| compound | symmetry | theory | remark | enthalpy of mixing ΔH$_{mix}$ from the Cm end members MoPt$_2$Se$_5$Te and MoPt$_2$S$_5$Te [meV atom⁻¹] |
|---|---|---|---|---|
| Pt$_2$MoSe$_2$S$_3$Te | P1 | DFT-r2SCAN | doubtful: it includes the strain energy of another functional's geometry | -1.075 |
| Pt$_2$MoSe$_4$STe | P1 | CAM-B3LYP | doubtful: it includes the strain energy of another functional's geometry | 6.636 |